Compound & Symmetry & System & Method & Remark & Work function φ [eV] \\
\hline
Ag$_2$Al & #15 & (110)-oriented surface, 8.2 Å film & HSE06 & doubtful: a label or description may not fit the structure that was computed & 4.20 \\
AgHfZr$_2$ & - & thin (110)-oriented layer, about 9 Å thick & HISS & - & 3.97 \\
Cu$_2$Y$_3$Zn$_4$ & - & thin (001)-oriented layer, about 8 Å thick (on the ordered crystal's own axes), with La for the outermost Y & HSE12s & - & 3.24 \\
GaRuU & #189 & (10$\bar{1}$0)-oriented surface, 17.4 Å film & LDA & - & 3.70 \\
V3B2 & P4/mbm & (100) surface, 11.4 Å film & LDA & - & 4.45 \\
Al$_5$Ru$_6$W & #65 & (010)-oriented surface, 19.0 Å film & MGGAC & - & 4.77 \\
CuSi$_4$Zr$_2$ & #63 & (001)-oriented surface, 9.2 Å film & PBEsol & - & 4.39 \\
SrRhAs & P213 & (001) surface, 13.0 Å film & PBEsol & - & 3.45 \\
GaRu$_3$Sc$_4$ & #166 & (10$\bar{1}$0)-oriented surface, 3.9 Å film & WC & - & 2.64 \\
Mg6RhAg & I4/mmm & (100) surface, 4.6 Å film & PBEsol & - & 3.59 \\
Ge$_2$MnZr & #129 & (100)-oriented surface, 11.2 Å film & LDA & - & 4.30 \\
HfNb$_{11}$ & #65 & (010)-oriented surface, 20.9 Å film & HSE06 & - & 4.68 \\